{"formula": "dissociative ionization of gas-phase SnCl2I2 by electron impact to give SnCl2I⁺ + I + 2e⁻", "xc": "ωB97M-V//ωB97X-D3(BJ)", "remark": "not checked against measurements", "thermochemical threshold energy at 0 K [eV]": 10.58}
{"formula": "dissociative electron capture by gaseous YOCl to give YCl + O⁻", "xc": "PBE0-D3(BJ)//ωB97X-D3(BJ)", "remark": "not checked against measurements", "thermochemical threshold energy at 0 K [eV]": 5.29}
{"formula": "the gas-phase dissociative electron attachment e⁻ + CHF2CN → CHF2⁻ + CN", "case": "parent molecule: difluoroacetonitrile", "xc": "r2SCAN-D4//ωB97X-D3(BJ)", "remark": "not checked against measurements", "thermochemical threshold energy at 0 K [eV]": 4.13}
{"formula": "the gas-phase dissociative ionization e⁻ + GaMe2(NC4H8) → GaMe2 + NC4H8⁺ (rearranged) + 2 e⁻", "case": "ligand: pyrrolidino", "xc": "r2SCAN-D4//ωB97X-D3(BJ)", "remark": "not checked against measurements", "thermochemical threshold energy at 0 K [eV]": 8.51}
{"formula": "the gas-phase dissociative electron attachment e⁻ + SnH3(tBu) → SnH2(tBu)⁻ + H", "xc": "r2SCAN-D4//ωB97X-D3(BJ)", "remark": "not checked against measurements", "thermochemical threshold energy at 0 K [eV]": 1.27}
{"formula": "dissociative electron ionisation of isolated W(CO)(N2) (products: W(N2), CO⁺, 2 e⁻)", "xc": "CCSD(T)//ωB97X-D3(BJ)", "remark": "not checked against measurements; includes a large, rough spin-orbit shift; a ground state's spin is unsure", "thermochemical threshold energy at 0 K [eV]": 15.19}
{"formula": "the gas-phase dissociative electron attachment e⁻ + InH2(NMe2) → InH2⁻ + NMe2", "xc": "PBE0-D3(BJ)//ωB97X-D3(BJ)", "remark": "not checked against measurements", "thermochemical threshold energy at 0 K [eV]": 1.24}
{"formula": "dissociative electron attachment to gas-phase ScCl2(NCO) producing ScCl2⁻ and NCO", "xc": "CCSD(T)//ωB97X-D3(BJ)", "remark": "not checked against measurements; spin-contaminated", "thermochemical threshold energy at 0 K [eV]": 3.85}
{"formula": "gas-phase dissociative ionization e⁻ + ZrF2(NMe2)2 → ZrF2(NMe2) + NMe2⁺ + 2 e⁻", "xc": "PBE0-D3(BJ)//ωB97X-D3(BJ)", "remark": "not checked against measurements; a ground state's spin is unsure; the ion is taken intact, though it has a lower isomer", "thermochemical threshold energy at 0 K [eV]": 12.30}
{"formula": "gas-phase dissociative ionization e⁻ + InMe2(NEtMe) → InMe(NEtMe) + CH3⁺ + 2 e⁻", "xc": "r2SCAN-D4//ωB97X-D3(BJ)", "remark": "not checked against measurements", "thermochemical threshold energy at 0 K [eV]": 12.55}
{"formula": "H⁻ + ZrF⁺ ion-pair channel of gas-phase ZrHF under electron impact", "xc": "r2SCAN-D4//ωB97X-D3(BJ)", "remark": "not checked against measurements", "thermochemical threshold energy at 0 K [eV]": 9.05}
{"formula": "dissociative electron capture by gaseous CH2ClCH2Cl to give CH2ClCHCl + H⁻", "case": "parent molecule: 1,2-dichloroethane", "xc": "B2GP-PLYP-D3(BJ)//ωB97X-D3(BJ)", "remark": "not checked against measurements", "thermochemical threshold energy at 0 K [eV]": 3.53}
{"formula": "dissociative electron capture by gaseous SeHF to give SeH + F⁻", "xc": "ωB97M-V//ωB97X-D3(BJ)", "remark": "not checked against measurements", "thermochemical threshold energy at 0 K [eV]": -0.07}
{"formula": "dissociative electron capture by gaseous SeO2Cl to give SeO2⁻ and atomic chlorine", "xc": "ωB97M-V//ωB97X-D3(BJ)", "remark": "not checked against measurements", "thermochemical threshold energy at 0 K [eV]": -1.34}
{"formula": "gas-phase dissociative ionization e⁻ + CuCp(thf) → Cu(thf) + Cp⁺ + 2 e⁻", "case": "thf: tetrahydrofuran", "xc": "B2GP-PLYP-D3(BJ)//ωB97X-D3(BJ)", "remark": "not checked against measurements", "thermochemical threshold energy at 0 K [eV]": 11.41}
{"formula": "gas-phase dissociative electron attachment e⁻ + AsMe2(SMe) → AsMe(SMe)⁻ + CH3", "xc": "r2SCAN-D4//ωB97X-D3(BJ)", "remark": "not checked against measurements", "thermochemical threshold energy at 0 K [eV]": 1.27}